DFT results

When the (100) surface of La2Sc2Bi2P in I4/mmm (7.3 Å film) is calculated with r²SCAN, the surface energy is 0.83 J/m².

We ran r2SCAN+D3(BJ) on a neutral Sb interstitial in LaPtSbO6 in P312 (54-atom cell) and found that its net spin moment of the cell is 1 μB and its largest spin moment on one atom is 0.211 μB.

We ran MACE-MPA-0 (machine-learned potential) on orthorhombic Fe₆Ni₈AlGa in #65 and found that its energy of formation is -0.15 eV per atom.

We ran EAM (force field) on the (110) tetragonal ZrPt₈ surface in #139 (d_slab = 11.9 Å) and found that its surface energy is 2.06 J/m².